DFT results

- CoAu2CuSn4 (#156), (11-20) facet, 10.3-Å-thick slab: PET-OMat-S (machine-learned potential) surface energy per unit area 0.74 J/m^2
- MoBr2Cl2 (C2/m): HSE12s largest local magnetic moment (spin contribution) 0.932 Bohr magnetons